DFT results

formula, symmetry, system, method, "distance from the Rh atom to its nearest neighbour, Se (charge +1) [Å]", displacement of the Rh atom from the lattice site (charge +1) [Å], "distance from the Rh atom to its nearest neighbour, Se (charge 0) [Å]", displacement of the Rh atom from the lattice site (charge 0) [Å], "distance from the Rh atom to its nearest neighbour, Se (charge -1) [Å]", displacement of the Rh atom from the lattice site (charge -1) [Å]
MgZnSe2, P-4m2, "Rh on Zn's site, an ordered alloy", hybrid DFT (HSE06), 2.41, 0.01, 2.50, 0.01, 2.50, 0.35